a-InGaZnO₄ (cooling rate 270 K/ps), O atom (neighbours Zn at 2.00 Å (which has 4 O), In at 2.04 Å (5 O), Ga at 2.04 Å (5 O), In at 2.33 Å (5 O); 2.92 Å from the defect) at an O vacancy (charge 0; the missing O was bonded to 2 In and 2 Zn; nearest metals Zn at 1.7 Å, In at 1.9 Å, In at 2.1 Å, Zn at 2.6 Å and Zn at 3.2 Å), 1 eV broadening, energy scale calibrated to ZnO's measured peak by r2SCAN with a full core hole (remark: such values missed their lab check; a learned potential made the glass) -> O K-edge absorption onset at a cross section of 0.25 Mb 530.94 eV, O K-edge XAS centroid (528–548 eV) 538.85 eV, O K-edge NEXAFS peak position (1st of 4) 533.9 eV, E_peak (O K-edge XAS, 2nd of 4 peaks) 535.3 eV, energy of the 3rd of 4 absorption maxima at the oxygen K edge 540.6 eV, photon energy of the 4th of 4 absorption maxima at the oxygen K edge 545.8 eV